First-principles data

interstitial O near the SiO$_2$/Si(110) interface (4.8 Å deep in the amorphous SiO$_2$ measured from interface #1, number of Si bonds 2 for charge 0 e and 2 for charge -2 e) was studied in HISS (remark: one site in one model; shallow levels aren't counted; the defect moves or rebonds away from this site; its depth differs with its charge), where its stable charge with the Fermi level at the VBM of Si equals 0.00 e and its stable charge with the Fermi level at the CBM of Si equals -2 e.
a complex of one nitrogen vacancy and 2 hydrogen atoms near the interface of Si$_2$N$_2$O on Si(001) (0.2 Å from interface 1 on the Si side) was studied in TASK (remark: one site in one model; shallow levels aren't counted; the passivant doesn't stay bonded at the defect), where its stable charge with the Fermi level at the VBM of Si equals 1 e and its stable charge with the Fermi level at the CBM of Si equals -1 e.
Within r²SCAN, a B-substituted Si dangling-bond site (two Si and one O back-bonds) near the HfSiO$_4$/Si(001) interface (in the silicon, 0.7 Å away from interface 1 with HfSiO$_4$, top (001) face) (remark: one site in one model; shallow levels aren't counted; a nearby site is lower; a lower state of another sort isn't counted; includes a wider rearrangement of the stack; the carrier is trapped on other atoms nearby) is found to have a stable charge with the Fermi level at the VBM of Si of 1 e and a stable charge with the Fermi level at the CBM of Si of 0.00 e.
Within TASK, interstitial H near the interface of Al2O3 on Si(001) (6.3 Å into the amorphous Al2O3 from interface 1, the upper (001) face of Si against Al2O3, bonded to 1 O at charge +1, bonded to 2 Al at charge -1) (remark: one site in one model; shallow levels aren't counted; includes a wider rearrangement of the stack; its depth differs with its charge) is found to have a stable charge with the Fermi level at the VBM of Si of 1 e and a stable charge with the Fermi level at the CBM of Si of -1 e.